Formula	Case	Method	Remark	Result
uncovered (0001) face of ruthenium	surface Ru atom (bonded to 9 Ru, and to Cl of the adsorbate; level with the adsorbate-free surface's top heavy atom; one of 5 alike) beside the adsorbed product of the step TaCl5 → TaCl4* + Cl*, adsorbed at an areal density of 0.99/nm²	r2SCAN on r2SCAN+rVV10 geometries	the product may have lower forms	net Bader charge of the ruthenium atom in the ground state 0.09 e; Bader charge on Ru in the core-hole state, including the charge of the hole -0.20 e; initial-state ΔBE(Ru 3d5/2) range across like atoms (max − min) 0.06 eV
uncovered (110) face of molybdenum	Ru atom (in C8H10O2Ru; bonded to 6 C, and to 2 Mo of the surface) of reacted tricarbonyl(2,3-dimethylbutadiene)ruthenium (split into C8H10O2Ru (on Mo) and CO (on Mo)), adsorbed at an areal density of 0.89/nm²	r2SCAN on r2SCAN+rVV10 geometries	other products may be lower	net Bader charge of the ruthenium atom in the ground state 0.37 e; Bader charge on Ru in the core-hole state, including the charge of the hole 0.02 e; change in adsorbate Bader electron population from the ground state to the core-hole state (overestimates electron transfer) 0.99
clean RuAl(110) surface	surface Ru atom (bonded to H, 6 Al and 4 Ru; level with the adsorbate-free surface's top heavy atom; one of 2 alike) beside reacted H2S (split into S (on Al and Ru) and 2 × H (on Ru)), adsorbed at an areal density of 1.00/nm²	r2SCAN on r2SCAN+rVV10 geometries	other products may be lower	net Bader charge of the ruthenium atom in the ground state -1.63 e; Bader charge on Ru in the core-hole state, including the charge of the hole -1.49 e
one Ru atom on free-standing pristine monolayer InSe	where it lands	r2SCAN+rVV10	-	q_Bader(Ru) 0.39 e; shortest ruthenium–selenium distance 2.61 angstrom